Simulation summary

[r2SCAN+rVV10] Ga-doped polar orthorhombic Hf0.25Zr0.75O2 (Pca2₁) with Ga on 6.25% of cation sites and charge-compensating vacancies on 1.56% of O sites, fully relaxed, one Zr23Hf7Ga2O63 SQS, uniform switching through the tetragonal P4_2/nmc structure (remark: not checked against measurements; the reversed state isn't stable): barrier to reach the tetragonal phase = 16.1 meV per formula unit
[r2SCAN+rVV10] Ho-doped polar orthorhombic Hf0.5Zr0.5O2 (Pca2₁) with Ho on 12.5% of cation sites and charge-compensating vacancies on 3.12% of O sites, fully relaxed, one Hf14Zr14Ho4O62 SQS, uniform switching through the tetragonal P4_2/nmc structure (remark: not checked against measurements; the reversed state isn't stable): barrier to reach the tetragonal phase = 19.7 meV per formula unit
[HSE06 on r2SCAN+rVV10 geometries] La-doped polar orthorhombic Hf0.5Zr0.5O2 (Pca2₁) with La on 12.5% of cation sites and charge-compensating vacancies on 3.12% of O sites, ε = 0% (biaxial), (001) film, Hf14Zr14La4O62 SQS supercell, uniform P reversal along the tetragonal-mediated path (remark: not checked against measurements; the tetragonal structure is distorted; the reversed state isn't stable): barrier to reach the tetragonal phase = 6.3 meV per formula unit
[HSE06 on r2SCAN+rVV10 geometries] polar orthorhombic (Pca21) Hf0.5Zr0.5O2 with Gd on 12.5% of the cation sites and compensating vacancies on 3.12% of the O sites, (111) film at 0% biaxial strain, one quasi-random Hf14Zr14Gd4O62 cell, uniform polarization reversal through the tetragonal structure (remark: not checked against measurements; the tetragonal structure is distorted; the reversed state isn't stable): barrier to reach the tetragonal phase = 22.2 meV per formula unit